Calculated properties

Ir4Co3Ni3 (P4/mmm), 1 + 1 superlattice by r2SCAN (remark: doubtful) → net magnetic moment μ 0.82 μB per atom
AgTi (Pmma) by LDA (remark: doubtful: the result may owe much to the strain of another method's geometry) → net magnetic moment μ 0.36 μB per atom
GaFe2 (P-3m1) by HSE06 → net magnetic moment μ 1.72 μB per atom
Co3Ir (Imm2) by TM → net magnetic moment μ 1.35 μB per atom
Mn2Rh2Co2AlGa (P-4m2), 2 + 2 superlattice by r2SCAN → net magnetic moment μ 1.12 μB per atom
FePtAuCu (I-4m2) by WC → net magnetic moment μ 0.90 μB per atom
inverse Heusler CoMn2Si (F-43m) by r2SCAN (remark: doubtful) → net magnetic moment μ 0.75 μB per atom
AlCoGe (P4/nmm) by PBEsol → net magnetic moment μ 0.13 μB per atom
CoRu (Pmma) by MS-PBEl → net magnetic moment μ 0.52 μB per atom
CrNbB3 (Amm2), superlattice, 1/1 stacking by PBEsol → net magnetic moment μ 0.12 μB per atom
LuScMn2Ru2Si4 (C222) by r2SCAN → net magnetic moment μ 0.56 μB per atom
Ni2Co2ZrMg (P-4m2), superlattice, 2/2 stacking by HISS (remark: doubtful: the cells may be in different spin or electronic states, so their differences needn't come from the stated change) → net magnetic moment μ 0.44 μB per atom
GaInZnCu4Mn (P4/mmm), superlattice, 1/1 stacking by AM05 → net magnetic moment μ 0.42 μB per atom
Ni3CoSe2S2 (Cmm2), superlattice, 1/1 stacking by PBEsol → net magnetic moment μ 0.18 μB per atom
cubic Laves phase Mn2Zr by LDA → net magnetic moment μ 0.26 μB per atom
ZnNi2Fe2Ta (P-4m2), superlattice, 2/2 stacking by mBEEF → net magnetic moment μ 0.76 μB per atom
Cu2NiCo (Imm2) by r2SCAN → net magnetic moment μ 0.57 μB per atom
CdMnSe2 (P-3m1), superlattice, 3/3 stacking by r2SCAN (remark: not the ground state) → net magnetic moment μ 1.25 μB per atom
NdRbS2 (R-3m) by PBEsol+SOC → net magnetic moment μ 0.74 μB per atom
In2Ni2Co2CdMg (P-4m2), superlattice, 1/1 stacking by PBEsol+SOC → net magnetic moment μ 0.11 μB per atom
Zr4CoRh (P4/nmm), 2 + 2 superlattice by PBEsol → net magnetic moment μ 0.07 μB per atom
AuAgTi2 (P2/m), superlattice, 4/4 stacking by LDA (remark: doubtful: the result may owe much to the strain of another method's geometry) → net magnetic moment μ 0.33 μB per atom
MnCoSi (P63/mmc) by AM05 → net magnetic moment μ 0.80 μB per atom
Pt4NiRu (Amm2) by r2SCAN → net magnetic moment μ 0.64 μB per atom
Ga2NiCo2CuFe2 (P-4m2) by MGGAC → net magnetic moment μ 1.11 μB per atom
CoAg2NiAl4 (Pmmm) by optB88-vdW → net magnetic moment μ 0.02 μB per atom
Pd3Cu3Co2 (Pmmn), superlattice, 2/2 stacking by PBEsol → net magnetic moment μ 0.56 μB per atom
MnRuAs2P2 (P2/m), 1 + 1 superlattice by PBEsol → net magnetic moment μ 0.17 μB per atom
Bi2Fe2Sr2N (C2/m) by PBEsol (remark: not the ground state) → net magnetic moment μ 0.15 μB per atom
InCuCoCr (P4/nmm), superlattice, 1/1 stacking by PBEsol → net magnetic moment μ 0.85 μB per atom
MnLi2Br2Cl2 (Pmm2), superlattice, 2/2 stacking by WC → net magnetic moment μ 0.71 μB per atom
Al3Co2Fe2Si (P4mm), superlattice, 2/2 stacking by LDA → net magnetic moment μ 0.03 μB per atom